Within r2SCAN+rVV10, an Al atom (in C4H10Al; bonded to 2 C, and to 2 N of the surface) of the adsorbed product of the step N-H* + AlEt3 → N-AlEt2* + C2H6 on (10-10)-oriented AlN whose outermost Al atoms each carry one NH2 and whose outermost N atoms each carry one H (surface concentration Γ = 1.08 nm⁻²) (remark: the product may have lower forms) is found to have a shortest bond length Al-C of 2.01 Å, a longest bond length Al-C of 2.02 Å, a bond length Al-N (to the surface) of 1.96 Å and a height above the adsorbate-free surface's top heavy atom of 0.2 Å.

An Al atom (bonded to 3 C, and to N of the surface) of intact adsorbed AlEt3 on amorphous Si3N4 with 4.3 NH2 and 4.3 NH per nm² (coverage 0.86 per nm²) was studied in r2SCAN+rVV10 (remark: one small patch, and a learned potential made the glass; the surface is metastable, as it has a lower form), where its shortest bond length Al-C equals 1.99 Å, its longest bond length Al-C equals 2.01 Å, its bond length Al-N (to the surface) equals 2.01 Å and its height above the adsorbate-free surface's top heavy atom equals 0.9 Å.

Within r2SCAN+rVV10, an Al atom (bonded to 2 C and Cl, and to 2 Ni of the surface) of intact adsorbed AlMe2Cl on pristine NiSi(010) in the Pnma setting with b as the smallest lattice parameter (surface concentration Γ = 0.89 nm⁻²) (remark: the thin slab distorts; the surface is metastable, as it has a lower form; at best metastable, as a reacted form is lower) is found to have a shortest bond length Al-C of 1.94 Å, a longest bond length Al-C of 2.04 Å, a bond length Al-Cl of 2.46 Å, a shortest bond length Al-Ni (to the surface) of 2.43 Å, a longest bond length Al-Ni (to the surface) of 2.44 Å and a height above the adsorbate-free surface's top heavy atom of 2.1 Å.

An Al atom (bonded to 3 C, and to O of the surface) of intact adsorbed AlEt3 on Si(100)(2×1) with 0.5 ML OH and 0.5 ML H paired on each dimer, with OH confined to one side of the row (surface concentration Γ = 0.85 nm⁻²) was studied in r2SCAN+rVV10, where its shortest bond length Al-C equals 1.98 Å, its longest bond length Al-C equals 2.00 Å, its bond length Al-O (to the surface) equals 1.95 Å and its height above the adsorbate-free surface's top heavy atom equals 1.5 Å.

Within r2SCAN+rVV10, an Al atom (in C4H10Al; bonded to 2 C, and to O of the surface) of reacted AlEt3 (split into C4H10Al (on O) and C2H5 (on Si)) on a-SiO2 (4.1 Si-CH3/nm²) (surface concentration Γ = 0.69 nm⁻²) (remark: one small patch, and a learned potential made the glass; other products may be lower) is found to have a shortest bond length Al-C of 1.95 Å, a longest bond length Al-C of 1.96 Å, a bond length Al-O (to the surface) of 1.70 Å and a height above the adsorbate-free surface's top heavy atom of 1.1 Å.